Calculations on an O atom (bonded to 2 In and 1 Ga; 3.26 Å from the defect) at an O vacancy (charge +2; the missing O was bonded to 2 In, 1 Ga and 1 Zn; nearest metals Ga at 2.0 Å, Zn at 2.0 Å, In at 2.2 Å, In at 2.7 Å and In at 2.8 Å) in low-density non-crystalline InGaZnO4 (mass density 5.53 g/cm³) with HSE06 on r2SCAN geometries (remark: such values missed their lab check; a learned potential made the glass) yield a quadrupole coupling C_Q of ¹⁷O of 5.07 MHz. Calculations on an O atom (bonded to 2 Ga and 2 Zn; to 1 In, 2 Ga and 1 Zn without the defect; 3.34 Å from the defect) at an O vacancy holding one H (charge -1; as H on metal; the missing O was bonded to 1 In, 1 Ga and 1 Zn; nearest metals Zn at 1.8 Å, In at 1.8 Å, In at 2.8 Å, In at 2.9 Å and Ga at 3.1 Å) in amorphous In-Ga-Zn oxide (In:Ga:Zn = 4:2:3) with r2SCAN meta-GGA (remark: such values missed their lab check; a learned potential made the glass; metals trap two of the electrons, and in HSE06 such forms are almost never as stable as charge +1) yield a quadrupole coupling C_Q of ¹⁷O of -2.43 MHz and a field-gradient asymmetry η of 0.45. With LAK on r2SCAN geometries, we obtain for an O atom (bonded to 3 In and 1 Ga; 2.87 Å from the defect) at an O vacancy (charge 0; the missing O was bonded to 2 In and 2 Ga; nearest metals In at 2.0 Å, In at 2.0 Å, Ga at 2.1 Å, Ga at 2.5 Å and Ga at 3.1 Å) in amorphous In-Ga oxide (In:Ga = 1:5) (remark: such values missed their lab check; a learned potential made the glass) a quadrupole coupling C_Q of ¹⁷O of 2.26 MHz. With HSE06 on r2SCAN geometries, we obtain for an O atom (bonded to 1 Ga and 3 Zn at 1.88 to 2.11 Å) in non-crystalline Ga-Zn oxide of metal composition Ga:Zn = 1:5 (pristine, quenched model 1) (remark: such values missed their lab check; a learned potential made the glass; the sign means little, as η is near 1) a quadrupole coupling C_Q of ¹⁷O of -3.00 MHz. Calculations on an O atom (bonded to 1 In, 1 Ga and 2 Zn; 3.50 Å from the defect) at an O vacancy (charge +2; the missing O was bonded to 2 Ga and 1 Zn; nearest metals Zn at 2.2 Å, Ga at 2.3 Å, Ga at 2.6 Å, Zn at 3.3 Å and Zn at 3.5 Å) in amorphous In-Ga-Zn oxide (In:Ga:Zn = 1:2:1) with r2SCAN meta-GGA (remark: such values missed their lab check; a learned potential made the glass; the sign means little, as η is near 1) yield a quadrupole coupling C_Q of ¹⁷O of 1.90 MHz and a field-gradient asymmetry η of 0.98. Calculations on an O atom (bonded to 1 In, 1 Ga and 1 Zn; 3.17 Å from the defect) at interstitial H (charge -1; as H on metal; nearest metals Zn at 1.8 Å, In at 1.9 Å, In at 2.8 Å, Zn at 3.1 Å and Ga at 3.3 Å) in amorphous In-Ga-Zn oxide (In:Ga:Zn = 3:1:2) with LAK on r2SCAN geometries (remark: such values missed their lab check; a learned potential made the glass; usually not the lowest form at this charge; the sign means little, as η is near 1) yield a quadrupole coupling C_Q of ¹⁷O of -4.41 MHz. Calculations on an O atom (neighbours In at 2.03 Å (which has 6 O), In at 2.04 Å (6 O), In at 2.05 Å (6 O); 3.25 Å from the defect) at interstitial H (charge -1; as H on metal; nearest metals In at 1.8 Å, In at 2.1 Å, Ga at 2.9 Å, In at 3.6 Å and In at 3.7 Å) in amorphous In-Ga-Zn oxide (In:Ga:Zn = 10:1:1) with LAK on r2SCAN geometries (remark: such values missed their lab check; a learned potential made the glass; usually not the lowest form at this charge) yield a quadrupole coupling C_Q of ¹⁷O of 3.34 MHz and a field-gradient asymmetry η of 0.82. Calculations on an O atom (bonded to 4 In; 2.92 Å from the defect) at interstitial H (charge -1; as H on metal; nearest metals In at 1.9 Å, In at 2.0 Å, In at 2.9 Å, In at 3.0 Å and In at 3.2 Å) in In2O3 (amorphous) with HSE06 on r2SCAN geometries (remark: such values missed their lab check; a learned potential made the glass; usually not the lowest form at this charge) yield a quadrupole coupling C_Q of ¹⁷O of -2.04 MHz. With LAK on r2SCAN geometries, we obtain for an O atom (bonded to 3 Ga; 2.54 Å from the defect) at interstitial H (charge +1; as a hydroxyl; nearest metals Ga at 2.4 Å, Zn at 2.5 Å, Zn at 2.5 Å, Ga at 2.7 Å and Ga at 2.8 Å) in amorphous Ga-Zn oxide (Ga:Zn = 2:1) (remark: such values missed their lab check; a learned potential made the glass) a quadrupole coupling C_Q of ¹⁷O of 5.62 MHz. With r2SCAN meta-GGA, we obtain for an O atom (bonded to 3 In; 3.21 Å from the defect) at an O vacancy (charge 0; the missing O was bonded to 3 In; nearest metals In at 1.9 Å, In at 2.5 Å, In at 2.5 Å, In at 3.1 Å and In at 3.3 Å) in amorphous In-Zn oxide (In:Zn = 5:1) (remark: such values missed their lab check; a learned potential made the glass; it may ionize in a larger cell) a quadrupole coupling C_Q of ¹⁷O of 3.22 MHz and a field-gradient asymmetry η of 0.49. With HSE06 on r2SCAN geometries, we obtain for an O atom (bonded to 1 In and 3 Zn; 3.30 Å from the defect) at an O vacancy holding one H (charge +1; as H on metal; the missing O was bonded to 1 In and 2 Zn; nearest metals Zn at 2.0 Å, Zn at 2.2 Å, In at 2.5 Å, Zn at 3.0 Å and In at 3.1 Å) in amorphous InGaZnO_x (In/Ga/Zn molar ratio 2/1/3) (remark: such values missed their lab check; a learned potential made the glass) a quadrupole coupling C_Q of ¹⁷O of -1.97 MHz. Calculations on an O atom (bonded to 2 Ga and 2 Zn; 3.13 Å from the defect) at an O vacancy (charge 0; the missing O was bonded to 1 Ga and 3 Zn; nearest metals Zn at 2.1 Å, Zn at 2.1 Å, Zn at 2.5 Å, Ga at 2.6 Å and Ga at 3.1 Å) in amorphous In-Ga-Zn oxide (In:Ga:Zn = 1:3:6) with LAK on r2SCAN geometries (remark: such values missed their lab check; a learned potential made the glass) yield a quadrupole coupling C_Q of ¹⁷O of 1.93 MHz. Calculations on an O atom (bonded to 3 In; to 2 In and 1 Zn without the defect; 2.65 Å from the defect) at interstitial H (charge -1; as H on metal; nearest metals Zn at 1.6 Å, Zn at 1.7 Å, In at 2.6 Å, In at 2.7 Å and In at 3.5 Å) in amorphous InGaZnO_x (In/Ga/Zn molar ratio 3/1/1) with LAK on r2SCAN geometries (remark: such values missed their lab check; a learned potential made the glass; usually not the lowest form at this charge; includes a lasting rearrangement of the glass) yield a quadrupole coupling C_Q of ¹⁷O of 4.78 MHz. With r2SCAN meta-GGA, we obtain for an O atom (bonded to 3 Ga; 2.99 Å from the defect) at an O vacancy (charge 0; the missing O was bonded to 3 Ga; nearest metals Ga at 1.3 Å, Ga at 1.7 Å, Ga at 2.4 Å, Ga at 3.3 Å and Ga at 3.7 Å) in Ga2O3 (amorphous) (remark: such values missed their lab check; a learned potential made the glass) a quadrupole coupling C_Q of ¹⁷O of 4.42 MHz and a field-gradient asymmetry η of 0.70. Calculations on an O atom (bonded to 3 In; 3.94 Å from the defect) at an O vacancy holding one H (charge -1; as H on metal; the missing O was bonded to 3 In; nearest metals In at 2.0 Å, In at 2.0 Å, In at 2.2 Å, In at 3.3 Å and In at 3.8 Å) in amorphous In-Zn oxide (In:Zn = 2:1) with HSE06 on r2SCAN geometries (remark: such values missed their lab check; a learned potential made the glass; the structure isn't a minimum in HSE06; it may ionize in a larger cell; metals trap two of the electrons, and in HSE06 such forms are almost never as stable as charge +1; includes a lasting rearrangement of the glass) yield a quadrupole coupling C_Q of ¹⁷O of 4.87 MHz. With r2SCAN meta-GGA, we obtain for an O atom (bonded to 2 Ga and 1 Zn; 3.23 Å from the defect) at an O vacancy (charge 0; the missing O was bonded to 1 In, 1 Ga and 2 Zn; nearest metals Ga at 1.5 Å, Zn at 1.5 Å, Zn at 2.3 Å, In at 2.7 Å and Ga at 3.4 Å) in amorphous InGaZnO_x (In/Ga/Zn molar ratio 1/3/2) (remark: such values missed their lab check; a learned potential made the glass) a quadrupole coupling C_Q of ¹⁷O of 4.39 MHz and a field-gradient asymmetry η of 0.49.